First-principles data

Crystal & Space group & Case & Theory & Result \\
\hline
dipotassium triselenide & Cmc2$_{1}$, No. 36 & - & r²SCAN+rVV10 & calculated lowest direct bandgap 1.09 eV \\
ordered Rb$_{0.5}$K$_{0.5}$CuH$_{2}$ & C2, No. 5 & temperature: 600, bands: hse06, doping: 21 & Boltzmann transport at a constant relaxation time (r²SCAN's bands fitted to HSE06's, with spin-orbit coupling) & S (n-type, 10²¹ cm⁻³, 600 K, constant τ) -43 uV/K; electron transport effective mass at 600 K and a carrier density of 10²¹ cm⁻³ 0.54 m₀; N$_{v}$*K* (n-type, n = 10²¹ cm⁻³, T = 600 K) 1.6; maximum n-type power factor at 600 K (τ = 10 fs) 16.9 μW/(cm K²); (S²σ)_max for electron doping along the highest-PF axis (CRTA, τ = 10 fs, T = 600 K) 26.6 μW/(cm K²); thermoelectric power factor (PF) anisotropy ratio, best/worst axis, with electron doping optimized for the best axis (T = 600 K) 2.7 \\
Li$_{3}$IrSi & R3m, No. 160 & - & r2SCAN & magnetization M 0.00 μB per atom \\
Zr$_{5}$Si$_{3}$C & P6$_{3}$/mcm, No. 193 & - & r2SCAN & volume 17.3 Å^3/atom \\
NaNbTe2 & P63/mmc, No. 194 & - & derived from G₀W₀@r²SCAN & calculated G0W0 band gap 0.81 eV \\
ZrNb & P4/mmm, No. 123 & - & PBEsol, quasi-harmonic to first order & average linear thermal expansion coefficient at 300 K (PBEsol) 5.4 ×10⁻⁶ K⁻¹; PBEsol mean coefficient of linear thermal expansion (CLTE) between 300 and 1000 K 5.8 ×10⁻⁶ K⁻¹; thermodynamic Gruneisen parameter γ$_{th}$ from PBEsol at T = 300 K 0.92 \\
AcTeSe & Immm, No. 71 & - & r²SCAN+rVV10 & magnetization M 0.00 μB per atom \\
K$_{3}$TlCl$_{4}$ & Pm$\bar{3}$m, No. 221 & - & r²SCAN with spin-orbit coupling & VB-edge spin splitting Δ$_{v}$ from r2SCAN 0.000 meV; Rashba spin-orbit coupling strength at the top of the valence band in r2SCAN 0.00 eV Å; energy of the split-off conduction band above the conduction band edge with the r²SCAN meta-GGA 1.12 eV; CBM spin splitting (r2SCAN) 0.000 meV; Rashba parameter at the conduction band minimum (r2SCAN) 0.00 eV Å \\
BaMg$_{2}$P$_{2}$ & P$\bar{3}$m1, No. 164 & - & HSE06 & calculated lowest direct bandgap 2.50 eV \\
RhI$_{2}$Br & C2/m, No. 12 & - & G₀W₀@r²SCAN (with r²SCAN's spin-orbit coupling added) & minimum vertical band gap from one-shot GW with spin-orbit coupling 2.08 eV; calculated ΔE$_{g}$ (direct minus fundamental, SOC-corrected G0W0) 0.12 eV \\
Hg$_{2}$SnSe$_{4}$ & I$\bar{4}$, No. 82 & - & r²SCAN+rVV10 with independent particles and HSE06's gap, at long wavelengths & static birefringence Δn (IPA) 0.037; long-wavelength refractive index (IPA) 3.01 \\
Nb$_{2}$Os & I4/mmm, No. 139 & - & r2SCAN & magnetization M 0.00 μB per atom \\